## LaInN$_{2}$ (space group #123), pressurized to 3 GPa
r²SCAN results
cell parameter a: 3.558 Å
c: 4.952 Å
D$_{calc}$: 7.462 g/cm³
⟨d$_{NN}$⟩: 2.476 Å
distance from indium to the closest atom in its first coordination shell: 2.476 Å
maximum distance from In to its first-shell neighbors: 2.516 Å

## WMoSSe$_{3}$ (space group #156), (0001)-plane biaxial strain: +1.5%
PBE+D3(BJ) results
cell parameter a: 3.295 Å
c: 25.06 Å
D$_{calc}$: 7.734 g/cm³
⟨d$_{NN}$⟩: 2.500 Å
distance from molybdenum to the closest atom in its first coordination shell: 2.425 Å
maximum distance from Mo to its first-shell neighbors: 2.539 Å